{"compound": "KN3", "space_group": "R-3m", "method": "MVS", "remark": "doubtful", "electron effective mass [m_e]": 1.13}
{"compound": "ordered Sn0.25Ge0.75S2", "space_group": "C2/m", "method": "HSE06+D3(BJ)", "remark": "doubtful", "electron effective mass [m_e]": 0.39}
{"compound": "RbNaHgF6", "space_group": "P312", "method": "WC", "remark": "doubtful: it includes the strain energy of another functional's geometry", "E_f [eV/atom]": -1.74}
{"compound": "In2TlNaCl4", "space_group": "P2/m", "method": "r2SCAN+rVV10", "direction-averaged hole mass mh (harmonic mean) [m_e]": 0.363}
{"compound": "Cs2KCo3Se6", "space_group": "C2/m", "system": "+2.4% biaxial strain in the (100) plane, other dimensions held", "method": "B1WC", "theoretical minimum direct band gap [eV]": 1.812}
{"compound": "L12 Pt3Fe", "method": "DFT-PBEsol", "remark": "not the ground state", "magnetic moment per atom [μB per atom]": 1.07, "experimental value": "Pt3Fe (disordered fcc, Fm-3m): saturation moment per atom = 1 μB (disordered by cold working, low temperature)"}
{"compound": "Ti2NbTaC3", "space_group": "R3m", "method": "DFT-PBEsol", "density of states within about 0.2 eV of the Fermi energy [states/eV per atom]": 0.482}
{"compound": "BaK2S2", "space_group": "I4/mmm", "method": "DFT (r2SCAN)", "theoretical electronic band gap [eV]": 2.35}
{"compound": "LiIn2SbS2", "space_group": "I-4m2", "method": "DFT (r2SCAN)", "E_f [eV/atom]": -0.76}
{"compound": "W3Ta", "space_group": "P4/mmm", "method": "DFT (r2SCAN)", "a [Å]": 4.518, "c [Å]": 3.196, "volumetric mass density [g cm⁻³]": 18.64, "mean nearest-neighbor separation [Å]": 2.767}
{"compound": "In2BiLaO6", "space_group": "Imm2", "method": "SCAN", "electron effective mass [m_e]": 0.85}
{"compound": "ScCs2Cl5", "space_group": "P4/mmm", "method": "SCAN+rVV10", "E_f [eV/atom]": -2.48}